First-principles data

## Cu6GaO8 [Fm-3m]
r2SCAN results
plasma frequency: 0.59 eV
rms Fermi velocity ⟨v_F²⟩^(1/2): 1.98 ×10⁵ m/s
ρ_0 × λ: 311 ×10⁻¹⁶ Ω m²
transport spin polarization: -99 %

## LaMnIrSi2 [I-4m2]
r2SCAN results
plasma frequency: 2.15 eV
rms Fermi velocity ⟨v_F²⟩^(1/2): 3.00 ×10⁵ m/s
ρ_0 × λ: 34.1 ×10⁻¹⁶ Ω m²
minimum plasma frequency: 2.09 eV
Drude plasma energy (maximum over directions): 2.19 eV
ρ_0λ along the best axis: 33.0 ×10⁻¹⁶ Ω m²

## Pu2RuAg [P4/mmm]
r2SCAN results
plasma frequency: 3.02 eV
rms Fermi velocity ⟨v_F²⟩^(1/2): 2.75 ×10⁵ m/s
ρ_0 × λ: 23.4 ×10⁻¹⁶ Ω m²
minimum plasma frequency: 2.72 eV
Drude plasma energy (maximum over directions): 3.16 eV
ρ_0λ along the best axis: 20.8 ×10⁻¹⁶ Ω m²

## Ag2AuZn7 [Cm]
r2SCAN results
plasma frequency: 7.18 eV
rms Fermi velocity ⟨v_F²⟩^(1/2): 11.2 ×10⁵ m/s
ρ_0 × λ: 11.1 ×10⁻¹⁶ Ω m²
minimum plasma frequency: 6.82 eV
Drude plasma energy (maximum over directions): 7.63 eV
ρ_0λ along the best axis: 9.99 ×10⁻¹⁶ Ω m²

## BiSc5Se4 [Immm]
r2SCAN results
plasma frequency: 4.21 eV
rms Fermi velocity ⟨v_F²⟩^(1/2): 5.04 ×10⁵ m/s
ρ_0 × λ: 14.9 ×10⁻¹⁶ Ω m²
minimum plasma frequency: 3.30 eV
Drude plasma energy (maximum over directions): 4.91 eV
ρ_0λ along the best axis: 11.7 ×10⁻¹⁶ Ω m²

## V3Ni4P4 [Pm]
r2SCAN results
plasma frequency: 1.23 eV
rms Fermi velocity ⟨v_F²⟩^(1/2): 1.48 ×10⁵ m/s
ρ_0 × λ: 53.2 ×10⁻¹⁶ Ω m²
minimum plasma frequency: 1.01 eV
Drude plasma energy (maximum over directions): 1.37 eV
ρ_0λ along the best axis: 44.5 ×10⁻¹⁶ Ω m²

## Sr2Zn3InSn4 [P-4m2]
r2SCAN results
plasma frequency: 4.40 eV
rms Fermi velocity ⟨v_F²⟩^(1/2): 10.1 ×10⁵ m/s
ρ_0 × λ: 29.1 ×10⁻¹⁶ Ω m²
minimum plasma frequency: 1.06 eV
Drude plasma energy (maximum over directions): 5.33 eV
ρ_0λ along the best axis: 20.2 ×10⁻¹⁶ Ω m²

## CuAu3GaAl [P21/m]
r2SCAN results
plasma frequency: 5.90 eV
rms Fermi velocity ⟨v_F²⟩^(1/2): 9.60 ×10⁵ m/s
ρ_0 × λ: 14.3 ×10⁻¹⁶ Ω m²
minimum plasma frequency: 5.38 eV
Drude plasma energy (maximum over directions): 6.24 eV
ρ_0λ along the best axis: 12.6 ×10⁻¹⁶ Ω m²

## Mg2Au4ZnIn [R-3m]
r2SCAN results
plasma frequency: 8.11 eV
rms Fermi velocity ⟨v_F²⟩^(1/2): 13.3 ×10⁵ m/s
ρ_0 × λ: 10.1 ×10⁻¹⁶ Ω m²
minimum plasma frequency: 7.94 eV
Drude plasma energy (maximum over directions): 8.19 eV
ρ_0λ along the best axis: 9.86 ×10⁻¹⁶ Ω m²

## Y2Cr2Ge2C [C2/m]
r2SCAN results
plasma frequency: 1.75 eV
rms Fermi velocity ⟨v_F²⟩^(1/2): 2.61 ×10⁵ m/s
ρ_0 × λ: 44.4 ×10⁻¹⁶ Ω m²
minimum plasma frequency: 1.30 eV
Drude plasma energy (maximum over directions): 2.02 eV
ρ_0λ along the best axis: 33.8 ×10⁻¹⁶ Ω m²

## Ba2Sr3Al9 [R-3m]
r2SCAN results
plasma frequency: 2.93 eV
rms Fermi velocity ⟨v_F²⟩^(1/2): 4.05 ×10⁵ m/s
ρ_0 × λ: 25.2 ×10⁻¹⁶ Ω m²
minimum plasma frequency: 1.58 eV
Drude plasma energy (maximum over directions): 3.40 eV
ρ_0λ along the best axis: 19.2 ×10⁻¹⁶ Ω m²

## Y3CuN [Cmcm]
r2SCAN results
plasma frequency: 2.12 eV
rms Fermi velocity ⟨v_F²⟩^(1/2): 2.78 ×10⁵ m/s
ρ_0 × λ: 33.8 ×10⁻¹⁶ Ω m²
minimum plasma frequency: 0.96 eV
Drude plasma energy (maximum over directions): 2.69 eV
ρ_0λ along the best axis: 21.7 ×10⁻¹⁶ Ω m²